First-principles data

| formula | space group | case | theory | result | experimental value |
|---|---|---|---|---|---|
| Sc2(CN2)3 | R-3c | - | r2SCAN+rVV10 | volume 13.3 Å³/atom | - |
| B-type Gd2Si2O7 | - | - | DFT (r2SCAN) | density 5.91 g/cm³; energy above competing phases -24 meV/atom; cohesive energy 6.83 eV/atom | density 5820 kg/m³ (293 K) |
| rubidium titanium fluoride RbTiF5 | Imma | - | hybrid DFT (HSE06) | theoretical least direct gap 6.25 eV | - |
| thulium lead germanide Tm5Pb2Ge2 | Cmce | - | anisotropic Eliashberg theory in r2SCAN | superconducting temperature by anisotropic Eliashberg theory in r2SCAN 0.0 K | - |
| tin germanide Sn17Ge2 | P1 | - | DFT (r2SCAN) | density 5.59 g/cm³; energy above competing phases 146 meV/atom; cohesive energy 3.14 eV/atom; states at Fermi level 0.21 per eV per atom | - |
| magnesium zinc tin antimonide Mg5ZnSn6Sb12 | I-4 | (110)-oriented surface | DFT (r2SCAN) | surface energy 0.51 J/m2 | - |
| B2 FeCo | Pm-3m | - | PET-OMATPES, in a cluster expansion on structures that the potential relaxed and DFT didn't | disordering temperature by a learned potential's cluster expansion 1990 K; temperature of full disorder by a learned potential's cluster expansion 2160 K; share of antisites at 1000 K by a learned potential's cluster expansion 1.0 %; ordering energy by a learned potential's cluster expansion 109 meV per atom | - |
| Li3PS4 | Pna2_1 | gap: HSE06, wavelength: 193, period: 100, width: 30, height: 150 | Meep, on r2SCAN with the gap of HSE06 | wire-grid extinction ratio at 193 nm 30.0 dB; wire-grid transmittance at 193 nm 28 % | - |
| In3Ga2Al5Sb8As2 | P1 | - | r2SCAN, on the structure from r2SCAN | electronic permittivity in r2SCAN 11.89 | - |
| PrAu3In2 | P-3m1 | - | DFT-PBEsol | density 12.39 g/cm³; energy above competing phases 28 meV/atom; states at Fermi level 0.43 per eV per atom | - |
| calcium copper platinum oxide CaCuPt2O6 | Cmmm | - | DFT (r2SCAN) | bulk modulus 197 GPa | - |
| Sn-Bi compound Sn4Bi3 | I-43d | (411)-oriented surface | r2SCAN+rVV10 | surface energy 0.46 J/m2 | - |